Simulation summary

| Compound | Symmetry | System | Functional | Remark | Result |
|---|---|---|---|---|---|
| NaBaB5O9 | P21/c | - | r²SCAN | - | sodium electric field gradient (V_zz) 0.91 ×10²¹ V/m²; asymmetry parameter η of the Na EFG tensor 0.29; unsigned quadrupole coupling constant (QCC) of Na 2.28 MHz; highest zero-field quadrupole resonance frequency of the Na nuclei 1.16 MHz; barium electric field gradient (V_zz) 11.9 ×10²¹ V/m²; asymmetry parameter η of the Ba EFG tensor 0.84 |
| KMgAlCl6 | P-31c | - | r²SCAN+rVV10 | - | NN Al–Cl separation 2.33 angstrom; NN Mg–Cl separation 2.49 angstrom; NN K–Cl separation 3.08 angstrom |
| K2NaNiF6 | I4/mmm | - | r²SCAN+U shifted to the HSE06 gap | - | RI at 589 nm (polarization ⊥ c) 1.50; RI at 589 nm (along c) 1.57 |
| Ni7ZnSb2As2 | I4/mmm | - | r²SCAN | - | width of the energy range where the principal components of Re ε differ in sign 0.00 eV; mean interband ε″ (800–2500 nm) 54 |
| CsPuSeS | R3m | - | r²SCAN+rVV10 | - | NN Pu–S separation 2.83 angstrom; NN Pu–Se separation 2.94 angstrom; NN Cs–Se separation 3.54 angstrom |
| Ti5NiRu4 | P4/mmm | 99Ru Mössbauer spectrum | r²SCAN | - | average Mössbauer isomer shift (IS) referenced to ruthenium metal 0.04 mm/s |
| MgZn4Sn | F-43m | - | r²SCAN | - | imaginary part of the dielectric constant due to interband transitions at 3 eV 6.3; imaginary part of the dielectric constant due to interband transitions at 5 eV 1.3 |
| Nb2Ga | P42/mnm | - | r²SCAN | - | mean interband ε″ (800–2500 nm) 65 |
| Nd2Fe2Si2C | C2/m | - | r²SCAN | With all its spins parallel, the crystal lies 72 meV per spin above this order in r2SCAN, which is far less than in the model. So its spins don't follow the model, and none of these values can be relied on | average iron spin moment with its induced spin polarisation included 1.5 μ_B |
| BaGaF5 | C2/c | - | r²SCAN shifted to the HSE06 gap | - | long-wavelength refractive index 1.43; electronic part of the relative permittivity (ε_el) 2.03; optical constant n at 589 nm 1.43; optical anisotropy Δn in the long-wavelength limit 0.001; refractive-index anisotropy at 589 nm 0.001; Abbe value 95 |
| TiRuPtGa | I-4m2 | - | r²SCAN | - | imaginary part of the dielectric constant due to interband transitions at 0.5 eV 2.3; imaginary part of the dielectric constant due to interband transitions at 0.75 eV 4.5; imaginary part of the dielectric constant due to interband transitions at 1 eV 9.9; imaginary part of the dielectric constant due to interband transitions at 1.25 eV 15; imaginary part of the dielectric constant due to interband transitions at 1.5 eV 16; imaginary part of the dielectric constant due to interband transitions at 2 eV 24 |
| NaRaPS4 | P21/m | - | r²SCAN+rVV10 | - | m_e* 0.88 m0 |